Computed values

formula	system	theory	remark	core-level Ru 3d5/2 binding energy (from the Fermi level, calibrated to one measured line) [eV]	core-level Ru 3d5/2 binding-energy shift (relative to the substrate's own line) [eV]
Ru(0001) (clean surface)	surface Ru atom (bonded to H and 9 Ru, and to B of the adsorbate; 0.1 Å above the adsorbate-free surface's top heavy atom; one of 3 alike) beside reacted B2H6 (split into B2H5 (on Ru) and H (on Ru)), coverage = 0.99/nm2	RPBE ΔSCF on r2SCAN+rVV10 geometries	its lab check passed, but had no case like this; other products may be lower	279.82	-0.17